Computed values

Q: What does r2SCAN on r2SCAN+rVV10 geometries give for the reaction Si-O + H2O → Si-OH + H-O of one molecule with one Si-O bond in organosilicate glass (SiCOH) with CH3/Si = 1/3 (Si30C10O55H30 model) (lowest value found among bonds of this type) (remark: the same calculation in r2SCAN+rVV10 missed its lab check on reaction energies; the glass is a bond-switching model)?
A: The E(product) − E(empty glass) − E(free molecule) is -0.64 eV.

Task: estimate the ωB97M-V//ωB97X-D3(BJ) result for the gas-phase reaction Al(CH3CH(CH3)O)(CH3)2 + SiH(NH2)3 → AlH(CH3CH(CH3)O)(CH3) + Si(CH3)(NH2)3 (second reactant: a molecular model of a hydride on nitride; surface modeled: silicon nitride) (remark: not checked against measurements; the pair has a much lower bound form, so the molecule may stay on the site instead).
Answer: enthalpy change of the reaction at 298 K -4.1 kJ mol⁻¹, Gibbs free energy of reaction at 100 °C and 1 bar 1.6 kJ mol⁻¹, Gibbs free energy of reaction at 200 °C and 1 bar 2.7 kJ mol⁻¹, Gibbs free energy of reaction at 300 °C and 1 bar 3.7 kJ mol⁻¹ and Gibbs free energy of reaction at 400 °C and 1 bar 4.6 kJ mol⁻¹

Q: What does a collision-limit estimate on ωB97M-V//PBE0-D3(BJ) give for the gas-phase reaction Re(CO)4 → Re(CO)3 + CO (remark: not checked against measurements)?
A: The upper bound on log10(k∞/s⁻¹) at 200 °C is -3.4, the upper bound on log10(k∞/s⁻¹) at 300 °C is 0.4 and the upper bound on log10(k∞/s⁻¹) at 400 °C is 3.1.

Q: What does ωB97M-V//ωB97X-D3(BJ) give for gaseous RuF2(OH) (name: difluoro(hydroxo)ruthenium) (remark: a ground state's spin is unsure)?
A: The ΔE for anion relaxation from the neutral equilibrium structure is -0.19 eV.

Task: estimate the r2SCAN+rVV10//PBE0-D3(BJ) result for the gas-phase reaction Mo(C6H6)2 → Mo(C6H6) + C6H6 (remark: not checked against measurements).
Answer: reaction enthalpy ΔrH at T = 298 K 352.3 kJ mol⁻¹

Task: estimate the rev-vdW-DF2 result for the reaction AlFI2* → AlI2* + F* on Al/Ir-terminated IrAl(110) (remark: this method missed its lab check; further bonds break past the saddle).
Answer: intrinsic activation energy of the surface step, from the adsorbed reactant 1.51 eV and transition-state energy relative to the gas-phase reactant -1.67 eV

Q: What does optB88-vdW//r2SCAN+rVV10 give for the reaction hexyne → C6H9* + H* (by C-H scission; hexyne = 3-hexyne) on bare Cu(111) surface (0.88 nm² supercell) (remark: r2SCAN+rVV10 missed its lab check on barriers)?
A: The activation energy Ea referenced to the adsorbed state is 1.30 eV and the ΔETS (vs. separated reactants) is -0.06 eV.

Q: What does r2SCAN-D4/SMD//B3LYP-D4 give for the breaking of the Ge-Si bond in a cluster model of SiGe, Ge(OH)2F-SiH3, on reaction with HF in the aqueous phase (1 M etchant, 3 more waters treated explicitly, associative channel) (remark: this method missed its lab check; the change with temperature is unreliable; ωB97M-V's barriers for Ge and SiGe are far above those from measured etch rates)?
A: The log10 of the pseudo-first-order Eyring rate constant per bond in s⁻¹ at 80 °C and 1 mol/L etchant is -12.9.

Q: What does RPBE ΔSCF on r2SCAN+rVV10 geometries give for an N atom (in C8H24N4Ta; bonded to 2 C and Ta, and to W of the surface; one of 3 alike) of reacted Ta(NMe2)5 (split into C8H24N4Ta (on W) and C2H6N (on W)) on pristine W(110) (surface coverage 0.88 nm⁻²) (remark: its lab check passed, but had no case like this; other products may be lower)?
A: The binding energy of the N 1s photoemission line (zero at the Fermi level, calibrated using one measured line) is 398.61 eV.

Q: What does rev-vdW-DF2//r2SCAN+rVV10 give for CF3 adsorbed on a free monolayer of MoS2 (coverage 0.72 per nm², intact) (remark: not checked against measurements)?
A: The adsorption energy E_ads (negative = exothermic) is -0.22 eV.

Q: What does r²SCAN give for the (111) coherent twin boundary in cubic boron nitride (BN) in F-43m, #216 (rotational twin, out-of-plane strain of −3%, with the work done against the resulting stress, held constant, included) (remark: not checked against measurements)?
A: The fault energy per unit area is 160 mJ/m².

Task: estimate the r2SCAN+rVV10 result for the reaction 1/2 S2(g) → S(surface) on Al(111) + 4.8 S/nm² (adsorbed on the bare surface) (0.83 nm² surface cell) (remark: this method missed its lab check).
Answer: cumulative average reaction energy up to this coverage, starting from zero -2.64 eV and ΔEr averaged over the coverage interval starting at 3.6 nm⁻² and ending at this coverage -2.28 eV